Simulation summary

According to DFT (LDA), ZnGaAlS$_{4}$ in I-4 has a lattice constant a of 5.186 angstrom, a c lattice constant of 10.28 angstrom, a crystal density of 3.487 g/cm³ and a mean distance to the closest neighbouring atom of 2.263 angstrom. According to DFT-PBE, hexagonal CsMgCl3 in P63/mmc (-0.5% biaxial strain in the (0001) plane) has a lattice constant a of 7.410 angstrom, a c lattice constant of 6.264 angstrom, a crystal density of 2.939 g/cm³, a mean distance to the closest neighbouring atom of 2.756 angstrom, a shortest bond length from Mg to its first coordination sphere of 2.518 angstrom and a maximum distance from Mg to its first-shell neighbors of 2.518 angstrom. As measured, unstrained CsMgCl3 (hexagonal, CsNiCl3 type, P63/mmc) has a = 7.269, c = 6.187 Å (single crystal, X-ray diffraction) and a density of 3.09 g/cm³ (single crystal, X-ray density). According to DFT-PBE, Pd$_{2}$Ni$_{2}$GeSi$_{3}$ in Pm has a lattice constant a of 5.475 angstrom, a b of 3.447 angstrom, a c lattice constant of 5.963 angstrom, a crystal density of 7.189 g/cm³, a mean distance to the closest neighbouring atom of 2.358 angstrom and a conventional unit-cell parameter β of 90.43 degrees. According to DFT-PBEsol, PbSn$_{4}$S$_{5}$ in I4/mmm ((001) biaxial strain, ε = +1.5%) has a lattice constant a of 4.146 angstrom, a c lattice constant of 28.80 angstrom, a crystal density of 5.649 g/cm³, a mean distance to the closest neighbouring atom of 2.844 angstrom, a shortest bond length from S to its first coordination sphere of 2.817 angstrom and a maximum distance from S to its first-shell neighbors of 2.945 angstrom. Measurements on unstrained PbSn4S5 (montesite) find a density of 5.66 g/cm³ (natural, massive; species status uncertain). At the PBE+D3(BJ) level, TaW$_{2}$MoSe$_{8}$ in P3m1 ((0001) biaxial strain, ε = -3.6%) shows a lattice constant a of 3.198 angstrom, a c lattice constant of 25.79 angstrom, a crystal density of 9.281 g/cm³, a mean distance to the closest neighbouring atom of 2.529 angstrom, a shortest bond length from Se to its first coordination sphere of 2.513 angstrom and a maximum distance from Se to its first-shell neighbors of 2.558 angstrom. At the DFT-PBE level, TaNbO$_{5}$ in I4mm shows a lattice constant a of 5.274 angstrom, a c lattice constant of 9.626 angstrom, a crystal density of 4.389 g/cm³ and a mean distance to the closest neighbouring atom of 1.912 angstrom. According to DFT-PBE, ScInZn2Al2O8 in Pm (at 3 GPa) has a lattice constant a of 5.634 angstrom, a b of 3.247 angstrom, a c lattice constant of 8.753 angstrom, a crystal density of 5.021 g/cm³, a mean distance to the closest neighbouring atom of 1.945 angstrom and an average of the 4 shortest interatomic distances from the Zn site of 1.984 angstrom. At the DFT-r2SCAN level, Au4SnSb in R3 (at 2 GPa) shows a lattice constant a of 5.529 angstrom, a c lattice constant of 13.88 angstrom, a crystal density of 13.94 g/cm³, a mean distance to the closest neighbouring atom of 2.851 angstrom, a shortest bond length from Sb to its first coordination sphere of 2.843 angstrom and a maximum distance from Sb to its first-shell neighbors of 3.602 angstrom. According to DFT-PBE, NaLiVO$_{2}$ in Cm has a lattice constant a of 5.174 angstrom, a b of 2.957 angstrom, a c lattice constant of 8.173 angstrom, a crystal density of 2.998 g/cm³, a mean distance to the closest neighbouring atom of 2.076 angstrom and a conventional unit-cell parameter β of 90.37 degrees. According to DFT-PBEsol, Bi$_{3}$Sb$_{5}$ in R3m has a lattice constant a of 8.805 angstrom, a c lattice constant of 11.39 angstrom, a crystal density of 8.047 g/cm³ and a mean distance to the closest neighbouring atom of 2.964 angstrom. According to DFT (LDA), GeSiO$_{4}$ in C2 (at p = 3 GPa) has a lattice constant a of 4.611 angstrom, a b of 8.717 angstrom, a c lattice constant of 7.985 angstrom, a crystal density of 3.409 g/cm³, a mean distance to the closest neighbouring atom of 1.646 angstrom and an average of the 4 shortest interatomic distances from the Ge site of 1.740 angstrom. According to DFT-PBE, Hf$_{5}$Ni$_{9}$Si$_{4}$P$_{3}$ in P-6 has a lattice constant a of 9.441 angstrom and a c lattice constant of 3.678 angstrom.